DFT results

MgScCu2Ga2 (P-3m1) by DFT (PBEsol) → lowest q = 0 optical phonon frequency ν_opt (minus sign if imaginary) 83.31 cm⁻¹
La3Pt3Ge (P-1, triclinic) by MACE-MPA-0 (machine-learned potential) → lowest q = 0 optical phonon frequency ν_opt (minus sign if imaginary) 33.21 cm⁻¹
TlGaO2 (Ima2) by MACE-MPA-0 (machine-learned potential) → lowest q = 0 optical phonon frequency ν_opt (minus sign if imaginary) 45.98 cm⁻¹
Cs2GeCl4Br2 (I4/mmm, tetragonal) by PET-OMAD-S (machine-learned potential) → lowest q = 0 optical phonon frequency ν_opt (minus sign if imaginary) 41.39 cm⁻¹